GaAs, ($\mathrm{O_{As}}$ + $\mathrm{Se_{As}}$) complex, charge +1, spin 1/2, about Cs symmetry, nucleus: As with 4 Ga at 2.45 to 2.46 Å, 6.22 Å from the atom with the most spin, mean of 2 alike by PBEsol on HSE06 geometries (remark: this charge is never the stable one; the isotropic part lacks core polarization; in a test radical the isotropic part was over 25% off the all-electron value) => isotropic ⁷⁵As hyperfine coupling a 46.8 MHz, axial ⁷⁵As hyperfine coupling b (A∥ = a + 2b) 6.18 MHz
GaN, ($\mathrm{As_{N}}$ + $\mathrm{As_{N}}$) complex, charge +1, spin 1/2, about Cs symmetry, nucleus: As with 4 Ga at 2.28 to 2.34 Å, part of the defect and with the most spin, mean of 2 alike by DD-PBE0 on HSE06 geometries (remark: the isotropic part lacks core polarization) => isotropic ⁷⁵As hyperfine coupling a 126 MHz, axial ⁷⁵As hyperfine coupling b (A∥ = a + 2b) 112 MHz